Computed values

According to PBEsol+DMFT, a Hf5MnSb2(101) slab (I4/mcm, #140) (film thickness 4.9 Å) has a largest lasting moment of a d shell in the paramagnet of 0.259 μB, a largest instantaneous moment of a d shell of 1.907 μB and a mass enhancement of the quasiparticles of 1.058.
At the PBEsol+DMFT level, TaNbB2 (P4/mmm, #123) shows a largest lasting moment of a d shell in the paramagnet of 0.043 μB, a largest instantaneous moment of a d shell of 1.636 μB and a mass enhancement of the quasiparticles of 1.024.
According to PBEsol+DMFT, the (0001) surface of Pd2Se3 (R-3c) (8.2 Å film) has a largest lasting moment of a d shell in the paramagnet of 0.102 μB, a largest instantaneous moment of a d shell of 0.943 μB and a mass enhancement of the quasiparticles of 1.081.
According to PBEsol+DMFT, a CaMnSb2(100) slab (P4/nmm, #129) (film thickness 8.6 Å) (remark: not the ground state) has a largest lasting moment of a d shell in the paramagnet of 3.224 μB and a largest instantaneous moment of a d shell of 3.421 μB.
At the PBEsol+DMFT level, a (11-20)-oriented film of PtPdNi2 (ca. 8 Å thick, outermost palladium exchanged for zinc) shows a largest lasting moment of a d shell in the paramagnet of 0.748 μB, a largest instantaneous moment of a d shell of 1.042 μB and a mass enhancement of the quasiparticles of 2.869.
According to PBEsol+DMFT, neutral Mn on the Pd site in SrPdMnGe2 (I-4m2, #119) (calculated in a cell of 25 atoms) has a largest lasting moment of a d shell in the paramagnet of 3.414 μB and a largest instantaneous moment of a d shell of 3.587 μB.
According to PBEsol+DMFT, a neutral Al vacancy in YMnAlS4 (Imma, #74) (calculated in a cell of 28 atoms) (remark: not the ground state) has a largest lasting moment of a d shell in the paramagnet of 4.042 μB and a largest instantaneous moment of a d shell of 4.141 μB.
At the PBEsol+DMFT level, a 2D sheet of V2CdCl6 (C2/m, #12) (thickness of 2 layers) (remark: not the ground state) shows a largest lasting moment of a d shell in the paramagnet of 2.972 μB and a largest instantaneous moment of a d shell of 3.047 μB.
According to PBEsol+DMFT, Rb2AgCrCl6 (R-3, #148) has a largest lasting moment of a d shell in the paramagnet of 3.122 μB and a largest instantaneous moment of a d shell of 3.282 μB.
At the PBEsol+DMFT level, a CrMn2Al(110) slab (P4/mmm, #123) (film thickness 4.0 Å) shows a largest lasting moment of a d shell in the paramagnet of 1.907 μB, a largest instantaneous moment of a d shell of 2.703 μB and a mass enhancement of the quasiparticles of 3.557.
According to PBEsol+DMFT, a NiCu(10-11) slab (R-3m, #166) (film thickness 6.4 Å) has a largest lasting moment of a d shell in the paramagnet of 0.512 μB, a largest instantaneous moment of a d shell of 1.027 μB and a mass enhancement of the quasiparticles of 3.063.
At the PBEsol+DMFT level, a Sn-on-Pb substitution in NiPbF6 (R-3, #148) (1/4 substitution) shows a largest lasting moment of a d shell in the paramagnet of 1.914 μB and a largest instantaneous moment of a d shell of 1.937 μB.
At the PBEsol+DMFT level, a Zn-on-Fe substitution (site 2 of 3) in Fe6Co3PtNi2 (P4/mmm, #123) (16.7% Zn-doped) shows a largest lasting moment of a d shell in the paramagnet of 2.551 μB and a largest instantaneous moment of a d shell of 2.769 μB.
According to PBEsol+DMFT, TaCo4Ga3 (I4/mmm, #139) has a largest lasting moment of a d shell in the paramagnet of 0.376 μB, a largest instantaneous moment of a d shell of 1.421 μB and a mass enhancement of the quasiparticles of 1.686.
At the PBEsol+DMFT level, Ta4FeP (P4/mcc, #124) shows a largest lasting moment of a d shell in the paramagnet of 0.174 μB and a largest instantaneous moment of a d shell of 1.733 μB.
At the PBEsol+DMFT level, a neutral Co-on-Y antisite in YMnCo4 (F-43m) (24-atom cell) shows a largest lasting moment of a d shell in the paramagnet of 3.850 μB and a largest instantaneous moment of a d shell of 3.953 μB.
At the PBEsol+DMFT level, a (001)-oriented film of RbTiSe2 (film thickness ~8 Å, plane indexed on the ordered lattice, Te replacing the outermost Se atoms) shows a largest lasting moment of a d shell in the paramagnet of 1.158 μB and a largest instantaneous moment of a d shell of 1.758 μB.
According to PBEsol+DMFT, a Ge-on-Al substitution in Y2CoAl (P4/mmm, #123) (1/8 substitution) has a largest lasting moment of a d shell in the paramagnet of 0.849 μB and a largest instantaneous moment of a d shell of 1.599 μB.
According to PBEsol+DMFT, a Nb7Fe6 μ phase(10-11) slab (film thickness 4.2 Å) has a largest lasting moment of a d shell in the paramagnet of 1.887 μB, a largest instantaneous moment of a d shell of 2.422 μB and a mass enhancement of the quasiparticles of 3.110.
According to PBEsol+DMFT, a neutral F vacancy in Li2CrO2F (P-3m1, #164) (calculated in a cell of 24 atoms) (remark: not the ground state) has a largest lasting moment of a d shell in the paramagnet of 2.890 μB and a largest instantaneous moment of a d shell of 3.024 μB.
According to PBEsol+DMFT, YMnNi4 (F-43m, #216) has a largest lasting moment of a d shell in the paramagnet of 3.858 μB and a largest instantaneous moment of a d shell of 3.953 μB.
At the PBEsol+DMFT level, a (100)-oriented film of Fe3Ir (film thickness ca. 8 Å, {0001} surface in the underlying hexagonal setting) shows a largest lasting moment of a d shell in the paramagnet of 1.695 μB, a largest instantaneous moment of a d shell of 2.383 μB and a mass enhancement of the quasiparticles of 2.741.
According to PBEsol+DMFT, Hf2TaNbO8 (Cmm2, #35) has a largest lasting moment of a d shell in the paramagnet of 1.613 μB and a largest instantaneous moment of a d shell of 1.979 μB.
According to PBEsol+DMFT, Cu4MnTe2Se2 (C2, #5) has a largest lasting moment of a d shell in the paramagnet of 3.801 μB and a largest instantaneous moment of a d shell of 3.922 μB.
According to PBEsol+DMFT, a (0001) film of Mn2Ga2Si (about 10 Å thick (on the ordered crystal's own axes), with Pb for the outermost Ga) has a largest lasting moment of a d shell in the paramagnet of 1.996 μB and a largest instantaneous moment of a d shell of 2.662 μB.
According to PBEsol+DMFT, FeNiZn2 (P4mm) has a largest lasting moment of a d shell in the paramagnet of 2.062 μB and a largest instantaneous moment of a d shell of 2.449 μB.
At the PBEsol+DMFT level, Sr2CaRuO6 (P21/c, #14) shows a largest lasting moment of a d shell in the paramagnet of 1.395 μB and a largest instantaneous moment of a d shell of 2.083 μB.
At the PBEsol+DMFT level, a substitutional Cu dopant (site 1 of 4) in Mn (I-43m, #217) (1/29 substitution) shows a largest lasting moment of a d shell in the paramagnet of 1.830 μB and a largest instantaneous moment of a d shell of 2.634 μB.
At the PBEsol+DMFT level, FePt3 (P4/mmm, #123) shows a largest lasting moment of a d shell in the paramagnet of 2.914 μB and a largest instantaneous moment of a d shell of 3.052 μB.
At the PBEsol+DMFT level, a Na2LiCoH6(11-20) slab (P-3m1, #164) (film thickness 10.0 Å) shows a largest lasting moment of a d shell in the paramagnet of 0.052 μB and a largest instantaneous moment of a d shell of 1.174 μB.
According to PBEsol+DMFT, a RhGaO4(110) slab (I41md, #109) (film thickness 11.2 Å) has a largest lasting moment of a d shell in the paramagnet of 0.432 μB, a largest instantaneous moment of a d shell of 1.503 μB and a mass enhancement of the quasiparticles of 1.251.
According to PBEsol+DMFT, WMo2Si6 (Fmmm, #69) has a largest lasting moment of a d shell in the paramagnet of 0.000 μB, a largest instantaneous moment of a d shell of 1.663 μB and a mass enhancement of the quasiparticles of 1.037.